{"compound": "Sr2ZnF6", "space_group": "Cmce", "method": "r2SCAN", "heat of formation [eV per atom]": -3.66}
{"compound": "Nd5 P12 Ru19", "space_group": "P-62m, No. 189", "system": "99Ru Mössbauer resonance", "method": "r2SCAN", "average isomer shift relative to Ru metal [mm/s]": -0.41}
{"compound": "F6 Ge1 K1 Tl1", "space_group": "P312, No. 149", "method": "r2SCAN", "me* [m_0]": 0.74}
{"compound": "Be1 Li1 N1", "space_group": "P2_1/c, No. 14", "method": "r2SCAN", "me* [m_0]": 0.58}
{"compound": "CaPb2As2O6", "space_group": "C2/m", "method": "r²SCAN+SOC", "VB spin splitting [meV]": 0.00, "valence-band spin-splitting strength αv [eV Å]": 0.00, "energy separation of the spin-split conduction bands [meV]": 0.00, "spin-splitting parameter α of the conduction band [eV Å]": 0.00}
{"compound": "C14H12CdN8S2", "space_group": "P-1, No. 2", "method": "r²SCAN+SOC", "VB spin splitting [meV]": 0.00, "valence-band spin-splitting strength αv [eV Å]": 0.00, "energy separation of the spin-split conduction bands [meV]": 0.00, "spin-splitting parameter α of the conduction band [eV Å]": 0.00}
{"compound": "Cs3 Np1 Se6 Sr2", "space_group": "C2/m, No. 12", "method": "r²SCAN+rVV10", "magnetic moment per atom [μB per atom]": 0.00}
{"compound": "Au1 Ba1 P1 Ru1", "space_group": "P4/nmm, No. 129", "method": "r2SCAN", "product of resistivity and electron mean free path along the least favourable axis [×10⁻¹⁶ Ω m²]": 61.9}
{"compound": "Al1 Ir4 La2 Si3", "space_group": "P-4m2, No. 115", "method": "r2SCAN", "N(EF) with SOC [per eV per atom]": 0.57, "cohesive energy with SOC [eV per atom]": 6.16}
{"compound": "Ni2VTe2Se", "space_group": "P21/m", "method": "r²SCAN+rVV10", "shortest Ni–Se distance [Å]": 2.33, "shortest Ni–Te distance [Å]": 2.47, "shortest V–Se distance [Å]": 2.50}
{"compound": "Ru3 Ti5", "space_group": "P4/mmm, No. 123", "method": "r2SCAN", "Ti-3d N(EF) per eV per Ti atom": 0.69, "Ru-4d N(EF) per eV per Ru atom": 0.21}
{"compound": "Ca1 Ir1 La1 Ni1", "space_group": "Amm2, No. 38", "method": "r2SCAN", "V/N [Å³/atom]": 23.0}
{"compound": "Au1 C1 Ir1 Sc2", "space_group": "P4/mmm, No. 123", "method": "r2SCAN", "shortest Ir–C distance [Å]": 1.91, "shortest Sc–C distance [Å]": 2.31, "shortest Sc–Au distance [Å]": 3.00}
{"compound": "rubidium pentahydrogen diphosphate", "space_group": "C2/c, No. 15", "method": "r2SCAN", "formation energy relative to the convex hull [meV atom⁻¹]": 0.0, "crystal binding energy relative to isolated atoms [eV per atom]": 4.42, "density ρ [g/cm³]": 2.49}
{"compound": "Ba3 Ge2 Mg1", "space_group": "Ibam, No. 72", "method": "r2SCAN", "compression modulus [GPa]": 26}
{"compound": "BaPtIn3", "space_group": "I4mm", "method": "r2SCAN", "unscreened plasma frequency [eV]": 4.81, "RMS Fermi velocity [×10⁵ m/s]": 7.02, "ρ·λ [×10⁻¹⁶ Ω m²]": 15.9, "lowest free-carrier plasma energy [eV]": 4.20, "maximum plasma energy ħω_p [eV]": 5.09, "best-axis ρλ [×10⁻¹⁶ Ω m²]": 13.7}
{"compound": "C4H8ClN3O", "space_group": "P21/c", "method": "r²SCAN+rVV10", "ΔE(VB1–VB2) [eV]": 0.00}
{"compound": "Mo1 Pd3 Pt12", "space_group": "P4/mmm, No. 123", "method": "r2SCAN", "magnitude of the Mo spin magnetic moment with spin-orbit coupling [μB]": 0.00, "net spin moment with SOC [μB per formula unit]": 0.00}
{"compound": "Na2LiSrBr5", "space_group": "Cmc21", "method": "r²SCAN+rVV10", "heat of formation [eV per atom]": -1.92}
{"compound": "Al7 Au2 La3", "space_group": "R-3m, No. 166", "method": "r2SCAN", "Im ε_inter at ħω = 0.5 eV": 43, "Im ε_inter at ħω = 0.75 eV": 38, "Im ε_inter at ħω = 1 eV": 46, "Im ε_inter at ħω = 1.25 eV": 40, "Im ε_inter at ħω = 1.5 eV": 37, "Im ε_inter at ħω = 2 eV": 30}
{"compound": "Ca1 Ce1 H6 Re1", "space_group": "F-43m, No. 216", "method": "r2SCAN", "average partial charge on calcium by Bader partitioning [e]": 1.48, "average partial charge on cerium by Bader partitioning [e]": 1.74, "average partial charge on rhenium by Bader partitioning [e]": 0.07, "average partial charge on hydrogen by Bader partitioning [e]": -0.55}
{"compound": "Ba1 Pd1 Zn11", "space_group": "C2/m, No. 12", "method": "r2SCAN", "V/N [Å³/atom]": 16.7}
{"compound": "O7 Se1 Te1 Zn2", "space_group": "P2_1, No. 4", "method": "r2SCAN", "compression modulus [GPa]": 49}
{"compound": "Co2HTeO6", "space_group": "P1", "method": "r²SCAN+U shifted to the HSE06 gap", "energy at which direct absorption first reaches 1 per micrometre [eV]": 3.97, "theoretical energy difference ΔE (absorption onset minus band gap) [eV]": 0.11, "energy at which direct absorption first reaches 10 per micrometre [eV]": 4.09, "absorption coefficient at 589 nm from direct transitions [per μm]": 0.00, "ideal solar cell efficiency for a 0.5 μm thick absorber with direct absorption only [%]": 0.0}
{"compound": "Ba3 O5 Sc2 Se1", "space_group": "P4/mmm, No. 123", "method": "r2SCAN", "stiffness coefficient c11 [GPa]": 168, "stiffness coefficient c12 [GPa]": 84.0, "stiffness coefficient c13 [GPa]": 48.5, "stiffness coefficient c33 [GPa]": 103, "stiffness coefficient c44 [GPa]": 38.9, "stiffness coefficient c66 [GPa]": 78.1}
{"compound": "B1 C1 Na1", "space_group": "P-6m2, No. 187", "method": "r2SCAN", "formation energy relative to the convex hull [meV atom⁻¹]": 27, "crystal binding energy relative to isolated atoms [eV per atom]": 5.07, "density ρ [g/cm³]": 2.68}
{"compound": "Ag2 F14 Mg1 Zr2", "space_group": "C2/m, No. 12", "method": "r2SCAN", "me* [m_0]": 4.80}
{"compound": "zinc-blende cadmium selenide", "space_group": "F-43m, No. 216", "method": "r²SCAN+SOC", "bandgap (r2SCAN, SOC included) [eV]": 0.96, "lab value": "band gap 1.7 eV (zincblende, 300 K)"}
{"compound": "F6 Ga1 In2 Tl1", "space_group": "R-3, No. 148", "method": "r2SCAN", "occupation n_5p per In atom": 0.6, "band center ε_5p − E_VBM of occupied In states [eV]": -3.84, "occupation n_4s per Ga atom": 0.4, "band center ε_4s − E_VBM of occupied Ga states [eV]": -7.58, "occupation n_4p per Ga atom": 0.6, "band center ε_4p − E_VBM of occupied Ga states [eV]": -5.64}
{"compound": "Ag1 Ba2 Bi1 O6", "space_group": "C2/m, No. 12", "method": "r2SCAN", "formation energy relative to the convex hull [meV atom⁻¹]": 34, "crystal binding energy relative to isolated atoms [eV per atom]": 4.29, "density ρ [g/cm³]": 7.27, "formation energy with SOC [eV per atom]": -1.618}
{"compound": "Pd1 Pt2 Rh8", "space_group": "C2/m, No. 12", "method": "r2SCAN", "heat of formation [eV per atom]": 0.01}
{"compound": "CsCeIn2Br6", "space_group": "R3", "method": "r²SCAN+U", "μ0M [T]": 0.027}